DFT results

| formula | space group | case | functional | energy of substitution [eV] |
|---|---|---|---|---|
| MgZn$_6$Se$_5$Te$_2$ | R3m, No. 160 | Fe at the Zn position (site 2 of 6), 1 of 18 replaced | PBEsol | 1.60 |
| LaZnGa$_3$ | I4mm, No. 107 | Al at the Ga position (5-fold site), 1 of 15 replaced | r2SCAN+SOC | 0.24 |